Calculated properties

formula  space group  theory  Ga5AlN6–In5AlN6 mixing energy (P31m endmembers as reference) [meV per atom]  hole effective mass (harmonic mean over directions) [m₀]
InGa4AlN6  P3, No. 143  PBEsol  7.308  0.428
In4GaAlN6  Cm, No. 8  PBEsol  -2.197  0.254